First-principles data

ZrF$_4$ (β polymorph), ($\bar{1}$11) surface, ligand transfer F* + Al(CH3)3 → CH3* + AlF(CH3)2, which hands CH3 to a top Zr atom (originally bonded to 6 F), A = 1.80 nm² per surface cell | r²SCAN+rVV10 | product-state length of the new C-Zr bond 2.18 Å